[r2SCAN+rVV10, harmonic] AIS in #156, element: Ag: root-mean-square displacement of Ag along one axis at 298 K by r2SCAN = 0.209 Å
[rev-vdW-DF2] Rh3AlBi2 in #189: magnetic moment = 0.00 μB per atom
[r2SCAN] PdAuAl2 in #225: spin polarisation of the current, negative for the minority spin = 0.00 %, lowest plasma frequency of any direction = 7.75 eV, highest plasma frequency of any direction = 7.75 eV, resistivity times mean free path = 10.7 10⁻¹⁶ Ω m², resistivity times mean free path, along the best axis = 10.7 10⁻¹⁶ Ω m², resistivity times mean free path, along the worst axis = 10.7 10⁻¹⁶ Ω m²
[r2SCAN] Na3PO4 in Pmn21: magnetic moment = 0.00 μB per atom
[r2SCAN with independent particles and HSE06's gap, where absorption reaches 1 per μm] Cu12Ti5O16 in I23 (remark: by direct transitions alone, 0.22 eV above the indirect gap): photon energy at which absorption reaches 1 per μm = 3.57 eV
[HSE06] ordoñezite (zinc antimonate), temperature: 300: lattice thermal conductivity along c at 300 K by the Boltzmann equation in HSE06 = 20.11 W/(m K)
[PBEsol] Li6Al2Si in P-3m1: density = 1.50 g/cm³, energy above competing phases = 11 meV/atom, states at Fermi level = 0.22 per eV per atom
[r2SCAN] Ge3AsP3 in #62, (100) facet (remark: may be polar): surface energy = 0.34 J/m²
[HSEsol] CdZnP4 in C2221 (remark: without LO-TO splitting): highest zone-center phonon = 492 cm⁻¹
[r2SCAN with independent particles and HSE06's gap] rutile TiO2 in P42/mnm: Abbe number = 15.9, spread of the onset of absorption between polarisations = 0.06 eV, electronic permittivity by independent particles = 5.99, limiting solar efficiency of a film 500 nm thick = 0.3 %, absorption coefficient at 589 nm = 0.00 per μm; vs experiment: electronic permittivity 7.33 (rutile, low temperature)
[r2SCAN+U] tungstic oxide in #173: density = 6.45 g/cm³, energy above competing phases = 10 meV/atom; vs experiment: WO3 (P21/c): density 7.16 g/cm³ (crystalline, approximate)
[phonons at Γ and the response to a field (r2SCAN+rVV10)] Ga2GeTe in I-42d, temperature: 300, carriers: holes, doping: 19: static permittivity, as AMSET was given it = 16.1, polar phonon's effective energy = 23 meV
[HSE06] ZnGe2Se in #160: calculated band gap = 1.09 eV
[r2SCAN] RuTa2O6 in P42/mnm: static dielectric constant = 46.3
[r2SCAN's bands fitted to HSE06's (with spin-orbit coupling)] Cd2AuGaTe4 in #82, temperature: 600, bands: hse06, carriers: holes, doping: 19: band gap of the bands used, in HSE06 with spin-orbit coupling = 0.60 eV
[r2SCAN+rVV10] MoO3-II in P21/m, (001) surface: ionization energy = 8.88 eV; vs experiment: MoO3 (Pnma): ionisation energy 9.5 eV
[r2SCAN] CoScI in #216: formation energy = 0.11 eV per atom
[r2SCAN] scandium monocarbide in #59: phonon-limited resistivity at 300 K = 81.2 μΩ cm; vs experiment: ScC (cubic, Fm-3m): resistivity 274 μΩ cm
[r2SCAN] AlTiSbO6 in #102: bulk modulus = 227 GPa
[r2SCAN+rVV10] Ti2AlB6 in P6/mmm: formation energy = -0.74 eV per atom
[r2SCAN] CsRbAl6Ge2Sb4 in Pmn21: lattice thermal conductivity along a at 300 K by the Boltzmann equation in r2SCAN = 7.32 W/(m K), lattice thermal conductivity along b at 300 K by the Boltzmann equation in r2SCAN = 3.08 W/(m K), lattice thermal conductivity along c at 300 K by the Boltzmann equation in r2SCAN = 4.12 W/(m K), free path beyond which half of the heat is carried at 300 K by the Boltzmann equation in r2SCAN = 59.6 nm, mean lattice thermal conductivity with one isotope of each element at 300 K by the Boltzmann equation in r2SCAN = 4.95 W/(m K), share of the heat-carrying phonons' scattering that is by four-phonon collisions at 300 K by the Boltzmann equation in r2SCAN = 8.8 %
[r2SCAN] marcasite iron disulphide in #58: formation energy = -0.52 eV per atom; vs experiment: formation enthalpy -169.5 kJ/mol (marcasite, 298 K)
[r2SCAN+rVV10] NaMg4Ag3Sb4 in P-43m, (110) surface: work function = 4.07 eV
[r2SCAN] Ti2NbB6 in R-3m: volume = 8.8 Å³ per atom
[r2SCAN] BaIr2O6 in #162: shear modulus = 33 GPa, Young's modulus = 90 GPa
[HSE06, with r2SCAN's spin-orbit correction] monoclinic HfO2 in P21/c, wavelength: 213, thickness: 1200, diameter: 40, bias: 3, gap: HSE06, bands: semilocal: calculated band gap in the photodiode = 5.68 eV
[r2SCAN] MgAl2Ti3O10 in P-1: electronic permittivity = 4.68, lowest optical vibration at Γ = 167 cm⁻¹, highest vibration at Γ, with the longitudinal shift = 906 cm⁻¹, lowest polar vibration = 167 cm⁻¹, static birefringence = 1.77
[PBEsol] B20 manganese silicide in #198: calculated band gap = 0.00 eV; vs experiment: band gap 0 eV (a metal, no gap)
[r2SCAN] NaPd3Tl5 in P6/mmm: formation energy = -0.17 eV per atom
[r2SCAN] Ti2Ag5B2 in #59: bulk modulus = 122 GPa
[r2SCAN] NiCu11Al8 in R-3m: ratio of the second-greatest to the greatest of the three principal plasma energies = 1, share of sunlight that a flat surface absorbs = 34 %, transmittance of daylight through a film 10 nm thick = 18 %, plasmonic quality −ε1/ε2 at 532 nm = 0.23, reflectance at 532 nm = 59 %, contrast of the reflectance between polarisations at 532 nm = 0 points
[r2SCAN] Pd2TiO6 in #12: magnetic moment = 0.00 μB per atom